Calculations on the Sr-Co-Pb compound SrCo₂Pb₂ (space group I4/mmm) with r²SCAN yield an electronic density of states near the Fermi level (within about 0.2 eV) of 0.537 states/eV per atom.

Calculations on the Sc-Zn-Ga compound Sc₃ZnGa₂ (space group P4/mmm) with HSE06 yield a minimum optical phonon frequency ω_min at the Γ point (imaginary modes negative) of 106.7 cm⁻¹.

With MACE-MPA-0 (machine-learned potential), we obtain for Ba2In2O5 (space group Ima2) (+2% biaxial strain in the (001) plane, other dimensions held) an elastic strain energy of 8.933 meV/atom and an avg. in-plane stress (+ = tension) of 3.828 GPa.

With GW (G0W0 from r2SCAN), we obtain for the magnesium indium aluminum oxide Mg₂In₃AlO₈ (space group R3̄m) (on the lattice of Cd2In3AlO8) a calculated minimum direct energy gap of 3.513 eV.

Calculations on AuCu2VSe4 (space group P-42m) with TM yield a calculated minimum direct energy gap of 1.075 eV.

Calculations on Al4C2SSe (space group I-4) with r²SCAN yield a minimum optical phonon frequency ω_min at the Γ point (imaginary modes negative) of 173.8 cm⁻¹, an average ε_∞ of 6.323 and a mean long-wavelength refractive index of 2.514.

Calculations on the Mg-La-Zn compound Mg₂LaZn₂ (space group I4/mmm) with HSE06 yield an electronic density of states near the Fermi level (within about 0.2 eV) of 0.623 states/eV per atom.

With PBEsol+D3(BJ), we obtain for AgPO3 (space group C2/m) (remark: doubtful: it includes the strain energy of another functional's geometry) a heat of formation of -1.45 eV atom⁻¹.

With SevenNet-l3i5 (machine-learned potential), we obtain for Cs₅AuO₂Se (space group P4/mmm) a cell volume per atom of 39.2 Å^3/atom.

Calculations on the cadmium mercury zinc telluride CdHgZn₅Te₇ (space group R3m) with LDA yield a calculated band gap of 0.39 eV.

Calculations on ordered PbS₀.₂Te₀.₈ (space group R3m) with r²SCAN yield a m_e* of 0.40 m0.

Calculations on the Sc-Mn-Rh compound ScMnRh₂ (space group P4/mmm) with PBEsol+DMFT yield a max. long-lived d moment (PM state) of 3.941 μ_B and a largest instantaneous d-shell magnetic moment of 4.047 μ_B.

With HSE06+D3, we obtain for nitrogen (N) (space group Cmcm) (+1.5% uniaxial strain along [010]) a c-axis length of 5.893 Å, a mass per unit volume of 1.087 g/cm³, a mean nearest-neighbor separation of 1.102 Å, a minimum distance from N to its nearest neighbors of 1.102 Å, a longest N bond length in the first coordination shell of 1.102 Å and a mean ε_trans of -0.521 %. Measurements on unstrained N2 (solid) find a density of 1.04 g/cm³ (solid state).

With SevenNet-0 (machine-learned potential), we obtain for Al₅P₃BiSb (space group R3m) a cell volume per atom of 24.3 Å^3/atom.

With HSE06, we obtain for the rubidium copper fluoride Rb₂CuF₅ (space group P4/mmm) (remark: not the ground state) a magnetic moment of 0.25 μB per atom.

Calculations on the W-Co-Al compound W₂Co₃Al (space group Cmmm) (-2.4% biaxial strain in the (001) plane) with HSE06 yield an electronic density of states near the Fermi level (within about 0.2 eV) of 0.365 states/eV per atom, an elastic strain energy of 23.25 meV/atom and an avg. in-plane stress (+ = tension) of -13.08 GPa.